Computed values

Crystal	Case	Theory	Remark	Result
Mo-site Mg in the (112)[1$\bar{1}$0] symmetric tilt GB of MoSi$_2$ (C11b)	1.22 solute atoms per nm²	r2SCAN	-	minimum Mg–Si separation 2.66 Å; additional expansion perpendicular to the boundary plane vs. the clean boundary 0.09 Å
Si(001)-2×1 surface without adsorbates	band of the twist of SiH2 bonded to Cl and Si (one mode per cell) at the reacting site after the step SiH3Cl(g) → SiH2Cl* + H* (at the two atoms of one dimer (bare Si and bare Si)), 2.4 nm² cell	rev-vdW-DF2	not checked against measurements; the product may have lower forms	per-cell infrared absorption intensity for light polarized normal to the surface 0.7 km/mol
SiH$_2$CH$_3$(ads) → CH$_3$(ads) + SiH$_2$(ads) on TaSi$_2$(10$\bar{1}$2) with Si termination	-	optB88-vdW//rev-vdW-DF2	not checked against measurements	Δ$_r$E for separately adsorbed species 0.00 eV
amorphous In-Ga-Zn oxide (In:Ga:Zn = 2:1:3)	In atom (neighbours O at 2.04, 2.09, 2.10, 2.14 and 2.56 Å; nearest metal In at 3.30 Å; 5.32 Å from the defect) at an O vacancy (charge +1; the missing O was bonded to 2 In and 2 Zn; nearest metals In at 1.9 Å, Zn at 2.1 Å, In at 2.4 Å, Zn at 2.5 Å and Zn at 3.5 Å)	LAK on r2SCAN geometries	a learned potential made the glass; this form is never the stable one in HSE06	spin-up minus spin-down s-electron count in the atomic PAW sphere 0.001 electrons; on-site p spin magnetisation within the PAW radius 0.002 electrons; l = 2 spin population in the atom's PAW augmentation sphere 0.002 electrons